{"compound": "PtY₆O₁₂", "space_group": "R3̄", "method": "hybrid DFT (HSE06)", "calculated energy band gap [eV]": 0.79}
{"compound": "Zr₂CuNaF₁₁", "space_group": "P1̄", "method": "r²SCAN+U", "⟨q_Bader⟩(Na) [e]": 0.92, "⟨q_Bader⟩(Cu) [e]": 1.50, "⟨q_Bader⟩(Zr) [e]": 2.90, "⟨q_Bader⟩(F) [e]": -0.75}
{"compound": "ZrLiP", "space_group": "I4/mmm", "method": "DFT (r2SCAN)", "average atomic basin volume of lithium from Bader analysis [Å3]": 3.4, "average atomic basin volume of zirconium from Bader analysis [Å3]": 17.7, "average atomic basin volume of phosphorus from Bader analysis [Å3]": 26.9}
{"compound": "RuNi₈Se₈", "space_group": "Fm3̄m", "method": "DFT (r2SCAN)", "V/N [Å³ per atom]": 16.8}